Calculated properties

Compound; Symmetry; Case; Theory; Result
intermetallic Zr4PtGa; P4/mcc; (101) face, 8.4 Å thin film; DFT-r2SCAN; DOS near EF (about ±0.2 eV) 1.010 states/eV per atom
intermetallic Pd2AuIn2; P4/mbm; (100) face, 7.4 Å thin film; DFT-PBEsol; DOS near EF (about ±0.2 eV) 0.398 states/eV per atom
intermetallic CoAl; P2_13; (001) face, 9.1 Å thin film; DFT-PBEsol; "DOS near EF (about ±0.2 eV) 0.941 states/eV per atom; spin polarisation near the Fermi level -50.94 %; maximum local spin moment 0.936 μ_B"
TaCoNi2; I-4m2; (100) surface, 7.2 Å film; MS-PBEl; DOS near EF (about ±0.2 eV) 1.052 states/eV per atom
intermetallic CoPt5; P-62m; (10-10) face, 4.1 Å thin film; WC; "DOS near EF (about ±0.2 eV) 1.863 states/eV per atom; spin polarisation near the Fermi level -27.20 %; maximum local spin moment 2.067 μ_B"
intermetallic La2Rh2Pd; Immm; -; DFT-PBEsol; "DOS near EF (about ±0.2 eV) 0.457 states/eV per atom; shear modulus (VRH average) 19.66 GPa; aggregate Young's modulus Y (VRH) 55.63 GPa; Poisson's ratio (Voigt–Reuss–Hill average) 0.415; longitudinal sound velocity vl (polycrystalline) 3.790 km/s; transverse wave speed cT in a polycrystalline solid 1.447 km/s"
titanium vanadium carbide (Ti3VC3); Cmcm; (001) face, 4.3 Å thin film; DFT-HSE06; DOS near EF (about ±0.2 eV) 0.194 states/eV per atom
intermetallic Fe4Co4PtNi; Amm2; (010) face, 3.6 Å thin film; DFT-PBEsol; "DOS near EF (about ±0.2 eV) 1.359 states/eV per atom; spin polarisation near the Fermi level -71.25 %; maximum local spin moment 2.928 μ_B"
tetragonal U3Si; -; -; PBEsol+SOC; DOS near EF (about ±0.2 eV) 2.277 states/eV per atom
intermetallic NbMo4; Fmmm; (010) face, 6.7 Å thin film; N12; DOS near EF (about ±0.2 eV) 1.009 states/eV per atom
intermetallic Ba2In; Pnma; (100) face, 11.7 Å thin film; DFT-PBEsol; DOS near EF (about ±0.2 eV) 1.003 states/eV per atom
intermetallic ZrFeRhGa; F-43m; (110) face, 8.6 Å thin film; rMS-RPBEl; "DOS near EF (about ±0.2 eV) 0.576 states/eV per atom; spin polarisation near the Fermi level -4.95 %; maximum local spin moment 2.320 μ_B"
Ti6GeSi2; P-62m; -; SG4; DOS near EF (about ±0.2 eV) 0.623 states/eV per atom
La3Bi7; Cmmm; -; DFT-r2SCAN; DOS near EF (about ±0.2 eV) 0.517 states/eV per atom
ordered Zr0.5Ti0.5Si2; Pmma; (110) face, 7.6 Å thin film; DFT (LDA); DOS near EF (about ±0.2 eV) 0.385 states/eV per atom
intermetallic La4InGa2; R-3m; -; r2SCAN+SOC; DOS near EF (about ±0.2 eV) 0.990 states/eV per atom
titanium ruthenium silicide (TiRuSi); Pnma; (100) face, 6.0 Å thin film; DFT-PBEsol; DOS near EF (about ±0.2 eV) 0.730 states/eV per atom
intermetallic InSn3Bi; P2_1/m; (010) face, 6.0 Å thin film; MS-PBEl; DOS near EF (about ±0.2 eV) 0.433 states/eV per atom
intermetallic Ir4CoAl5; P4/mmm; (110) face, 6.3 Å thin film; BEEF-vdW; "DOS near EF (about ±0.2 eV) 0.550 states/eV per atom; spin polarisation near the Fermi level -7.02 %"
WSiC2; R3m; -; DFT-PBEsol; "DOS near EF (about ±0.2 eV) 0.411 states/eV per atom; mean Fermi velocity ⟨vF⟩ 3.432 10⁵ m/s; shear modulus (VRH average) 114.7 GPa; aggregate Young's modulus Y (VRH) 295.8 GPa; C11 428.8 GPa; C12 138.7 GPa"
body-centered cubic V; -; (111) face, 7.7 Å thin film; DFT (LDA); DOS near EF (about ±0.2 eV) 1.504 states/eV per atom
LaPdSn; P-62m; -; rev-vdW-DF2; DOS near EF (about ±0.2 eV) 0.318 states/eV per atom
intermetallic TaW4Mo; P-3m1; -; r2SCAN+D3(BJ)-ATM+SOC; DOS near EF (about ±0.2 eV) 0.345 states/eV per atom
uranium germanide (UGe3); Pm-3m; (111) face, 9.6 Å thin film; DFT-PBEsol; DOS near EF (about ±0.2 eV) 1.401 states/eV per atom